DFT results

Compound & Symmetry & Functional & Result \\
\hline
indium gallium aluminum nitride (In₂GaAl₃N₆) & P3m1, No. 156 & DFT-PBE & density ρ 5.120 g/cc; mean nearest-neighbor separation 1.949 angstrom; lattice parameter along the a axis 3.281 angstrom; unit-cell parameter c 16.15 angstrom; N-site bond length averaged over the 4 nearest neighbours 2.016 angstrom \\
Be3PbS2Se2 & R3m & DFT-PBEsol & density ρ 4.999 g/cc; mean nearest-neighbor separation 2.243 angstrom; lattice parameter along the a axis 3.582 angstrom; unit-cell parameter c 40.92 angstrom; Pb-site bond length averaged over the 4 nearest neighbours 2.897 angstrom \\